the aqueous cleavage of the Si-Br bond of SiH3-Br by water (3 further explicit waters, in pure water, associative path) was studied in DLPNO-CCSD(T)/CBS//B3LYP-D4 plus ωB97M-V/SMD solvation (remark: this method missed its lab check; no saddle was found, so a constrained structure stands in for it; in ωB97M-V/SMD it lies below a neighboring minimum, so is no barrier from that side), where its free energy of the Si–O bond-forming transition state TS1 relative to the isolated reactants at 25 °C equals 21.0 kJ mol⁻¹.
A Zn atom (bonded to 4 O; to 5 O without the defect; 3.96 Å from the defect) at an O vacancy holding two H (charge 0; as two H on metals; the missing O was bonded to 1 In, 1 Ga and 2 Zn; nearest metals Ga at 1.8 Å, Zn at 1.8 Å, Zn at 2.5 Å, In at 2.9 Å and Zn at 3.5 Å) in amorphous oxide with a metal composition of In:Ga:Zn = 1:3:6 was studied in LAK on r²SCAN geometries (remark: such values missed their lab check; a learned potential made the glass; includes a lasting rearrangement of the glass), where its zinc-67 quadrupolar coupling C_Q equals 20.0 MHz.
Sn-doped polar orthorhombic Hf0.5Zr0.5O2 (Pca2₁) with Sn on 18.8% of cation sites (unstressed, a single quasi-random Hf13Zr13Sn6O64 supercell, uniform P reversal in which polar and spacer layers trade places) was studied in DFT-PBEsol (remark: the same calculation in r2SCAN+rVV10 missed its lab check; real films switch at far lower fields), where its E_c,int from the path's maximum slope, forward direction equals 7.2 MV/cm and its intrinsic coercive field for backward switching, from the steepest slope of the energy path equals 8.2 MV/cm.
CH3NH2* dissociation to CH3NH* and H* on C54-phase TiSi2(131) with mixed Si/Ti termination (indexed with a < b < c) was studied in rev-vdW-DF2 (remark: not checked against measurements), where its ΔE_rxn (species adsorbed separately) equals 0.11 eV.
Within PBE0-D3(BJ), the gas-phase reaction TeH(NiPr2) → Te + HNiPr2 (remark: not checked against measurements; spin-orbit coupling is treated only roughly) is found to have a molar enthalpy of reaction, Δ_rH_m, at 298 K of 51.2 kJ mol⁻¹ and an entropy of reaction, ΔS_rxn (T = 298 K, P = 1 bar) of 133 J/(mol K).
Within ωB97M-V//PBE0-D3(BJ), the gas-phase reaction SiMe3(NEt2) → SiMe3(NHEt) + C2H4 (remark: not checked against measurements) is found to have a molar enthalpy of reaction, Δ_rH_m, at 298 K of 73.1 kJ mol⁻¹, a Gibbs free energy of reaction at 298 K and 1 bar of 22 kJ mol⁻¹, a Gibbs free energy of reaction at 500 K and 1 bar of -14 kJ mol⁻¹ and a Gibbs free energy of reaction at 700 K and 1 bar of -50 kJ mol⁻¹.
An O atom (bonded to 2 Si at 1.63 to 1.67 Å with an angle of 127°; 3.3 Å from the defect's centre; 0.9 Å into the amorphous SiO2 from the interface) at a Si dangling bond (backed by three Si, a centre of the Pb family) (charge 0; spin moment 1 μB; 0.9 Å into the Si from the interface) in a stack of SiO2/Si(110) stack was studied in r²SCAN ΔSCF on HSE06 geometries (remark: atoms' shifts narrowly missed their lab check; one small model of the interface; the mean of any spin-split line), where its ΔE_B(O 1s) referenced to the average line position inside the a-SiO2 layer without the defect equals -1.03 eV.
a (001)-stacked superlattice of MgO and BeO, both in the sodium chloride structure (4 and 2 cation planes in turn, stress-free, space group Pmn21, pseudocubic axes a ≤ b, single domain at 0 K and fixed strain) was studied in r²SCAN+rVV10 with PBEsol's Born charges and ε∞ (remark: not checked against measurements; the rock-salt cell is probably only metastable; r2SCAN+rVV10 misses the rise in permittivity seen in real (Be,Mg)O films), where its lowest principal value of the static dielectric constant κ equals 10.2, its median eigenvalue of the static permittivity tensor ε_s equals 10.6 and its maximum static dielectric eigenvalue ε_max equals 12.0.